DFT-r2SCAN run on MgSO4(110) surface [Pnma], terminated by O over O finished: E_SS − E_V (filled surface states) = 0.75 eV, unoccupied surface-state depth (E_c − E_ss) = 0.37 eV, half the trace of the surface stress tensor (tensile positive) = 0.6 N/m